Simulation summary

At the r2SCAN+U level, BaMn8O16 in P2/c shows a mean Bader charge (Ba) of 1.72 e, a mean Bader charge (Mn) of 1.98 e and a mean Bader charge (O) of -1.10 e. At the r2SCAN level, LiGe in I4$_{1}$/amd, tetragonal shows a plasma frequency of 4.86 eV, a rms Fermi velocity of 8.39 ×10⁵ m/s, a resistivity times mean free path of 18.4 ×10⁻¹⁶ Ω m², a lowest plasma frequency of 4.54 eV, a highest plasma frequency of 5.01 eV and a resistivity times mean free path along best axis of 17.3 ×10⁻¹⁶ Ω m². At the r2SCAN level, Fe$_{2}$CoPt$_{4}$Cu in P4mm, tetragonal shows a resistivity times mean free path along worst axis of 15.7 ×10⁻¹⁶ Ω m² and a spin polarisation of current of 49 %. According to r2SCAN, L10 VIr in P4/mmm has a states at the Fermi level per eV per atom of its element (V 3d) of 1.03 and a states at the Fermi level per eV per atom of its element (Ir 5d) of 0.38.